First-principles data

DFT (r2SCAN) gives YCu₄Ga₈ (I4/mmm) a main component V_zz of the EFG tensor at Y of 1.28 ×10²¹ V/m², a η of the EFG at Y of 0.00, a main component V_zz of the EFG tensor at Cu of -1.82 ×10²¹ V/m², a η of the EFG at Cu of 0.45, a magnitude of C_Q(Cu) of 9.68 MHz and a maximum copper nuclear quadrupole resonance (NQR) frequency of 5.00 MHz.

DFT (r2SCAN) gives Sr2Rh (Pnma) an optical dielectric constant (real part, 633 nm) of -0.25 and an imaginary relative permittivity (2nk) at 633 nm of 13.

DFT (r2SCAN) predicts that Ba₆RhPt₂Ag (R3) has a volume of 40.0 A^3/atom.

DFT (r2SCAN) predicts that CaY₅Mg₄ (P4/mmm) has an avg. Bader vol. (Ca) of 20.2 Å3, an avg. Bader vol. (Y) of 29.6 Å3 and an avg. Bader vol. (Mg) of 32.2 Å3.

DFT (r2SCAN) predicts that Sc2CoAl8 (P4/mmm) has an unscreened Drude plasma energy of 4.39 eV, a smallest eigenvalue of the unscreened plasma frequency tensor of 2.79 eV, a position of the lowest plasmon resonance of 16.03 eV, a solar absorptance of an opaque sample of 43 %, a luminous transmittance of a 10 nm thick film of 17 % and a spectral width of the indefinite-permittivity range of 0.00 eV.

r2SCAN+U predicts that Ba₄MnRuO₈ (Cmmm) has a bulk-to-shear modulus ratio of 3.14, a compressional wave velocity of 4.87 km/s, a transverse speed of sound of 2.30 km/s, an average acoustic velocity of 2.59 km/s, a θ_Debye of 310 K and a glass limit of κ_lat of 0.85 W m⁻¹ K⁻¹.

r2SCAN+rVV10 predicts that BaSc₂Se₄ (Cmcm) has a Bader partial charge averaged over Ba sites of 1.43 e, a Bader partial charge averaged over Sc sites of 1.81 e and a Bader partial charge averaged over Se sites of -1.26 e.

DFT (r2SCAN) predicts that TaNbNi₄Ir₂ (Amm2) has an E_f of -0.45 eV/atom.

DFT (r2SCAN) predicts that PaCmO₄ (R3̄m) has a theoretical min. direct gap of 2.31 eV.

r2SCAN+rVV10 gives C₁₂H₈F₆O₃ (P1̄) an avg. Bader vol. (C) of 8.0 Å3, an avg. Bader vol. (H) of 5.4 Å3, an avg. Bader vol. (O) of 14.0 Å3 and an avg. Bader vol. (F) of 15.0 Å3.

DFT (r2SCAN) predicts that the 119Sn Mössbauer parameters of BaMg₃Sn₃ (P2₁/m) has a ⟨δ⟩ relative to CaSnO₃ or SnO₂ of 2.15 mm/s.

r2SCAN+U gives Ag₂MnF₆ (P4₂/mnm) a mean Mn spin moment together with the spin it induces in its surroundings of 3 μ_B.